At the DFT (LDA) level, Ge2C in I4/mmm (remark: doubtful: it includes the strain energy of another functional's geometry) shows a ΔEf of 1.35 eV/atom. At the DFT (LDA) level, Ta2Nb2WC5 in R-3m (biaxially strained by +2% in the (0001) plane) (remark: doubtful: the k-mesh, or the interpolation on it, may be too coarse) shows an electronic density of states near the Fermi level (within about 0.2 eV) of 0.385 states/eV per atom.